Calculated properties

| Formula | Symmetry | System | Method | Remark | Result |
|---|---|---|---|---|---|
| α-Al2O3 | R-3c | Ag substituting for Al, charge 0, spin 1, about C3 symmetry, nucleus: Al with 6 O at 1.82 to 1.99 Å, 3.25 Å from the atom with the most spin, mean of 3 alike | HSE | the sign means little, as η is near 1 | quadrupole coupling eQVzz/h of ²⁷Al -3.00 MHz; field-gradient asymmetry η 0.94 |
| an O vacancy near the interface of amorphous HfO2 on amorphous Al2O3 | - | 3.0 Å into the amorphous HfO2 from interface 1, at a site bonded to 3 Hf | r²SCAN | one site in one model; not converged with the cell's size; a lower structure may be missing; the same calculation in HSE06 missed its lab check | transition level above valence band of amorphous HfO2 (+2/0) 3.22 eV |
| gas-phase reaction (MeCp)Rh(1,3-chd) + N2H4 → Rh(NH2NH)(1,3-chd) + MeCpH | - | MeCpH: 1-methylcyclopentadiene, chd: 1,3-cyclohexadiene | transition-state theory with Eckart tunneling on PW6B95-D3(BJ)//ωB97X-D3(BJ) | the same calculation in ωB97M-V missed its lab check on rates | log10 of the rate constant in cm³ molecule⁻¹ s⁻¹ (100 °C, high-pressure limit) -36.6; log10 of the rate constant in cm³ molecule⁻¹ s⁻¹ (200 °C, high-pressure limit) -31.9; log10 of the rate constant in cm³ molecule⁻¹ s⁻¹ (300 °C, high-pressure limit) -28.9; log10 of the rate constant in cm³ molecule⁻¹ s⁻¹ (400 °C, high-pressure limit) -26.7 |
| oxygen interstitial close to the amorphous La2O3/amorphous SiO2 interface | - | 5.3 Å into the amorphous La2O3 from interface 1, bonded to 3 La + 1 O at charge +2, bonded to 4 La at charge -2 | r²SCAN | one site in one model; a metastable level in HSE06; includes a wider rearrangement of the stack; the same calculation in HSE06 missed its lab check | transition level above valence band of amorphous La2O3 (0/-1) 1.20 eV |
| dissociation of adsorbed COOH into adsorbed CO and OH on Si-terminated ZrSi2(021) (lattice parameters c < a < b) | - | - | RPBE//rev-vdW-DF2 | not checked against measurements | reaction energy (each species adsorbed separately) -0.70 eV |
| Cu_Ru at the Σ5 (210)[001] STGB of CsCl-type RuAl | - | one solute atom per 1.19 nm² | RPBE | not checked against measurements | Rice-Wang change in the work of separation per solute atom (negative if embrittling) (solute at its most stable site on either fracture surface) -0.49 eV |
| Si–O bond cleavage in SiF3-OSi(OH)3 (a cluster model of SiO2) by H3PO4 in aqueous solution | - | no further explicit waters, etchant at 1 mol/L, associative path | PBE0-D3(BJ)/SMD//B3LYP-D4 | this method missed its lab check | Gibbs energy barrier at 25 °C (largest rise from the reactants or any minimum reached first) 57.9 kJ/mol; log10 of the Eyring rate per bond in s⁻¹ (25 °C, 1 mol/L of etchant) 2.7 |
| polar Pca2₁ ZrO2 with cation-site fractions of 6.25% Zn and 6.25% Mo | - | stress-free, one quasi-random Zr28Zn2Mo2O64 cell | GGA-PBEsol | not checked against measurements | Hill bulk modulus 180 GPa; Hill shear modulus 89 GPa |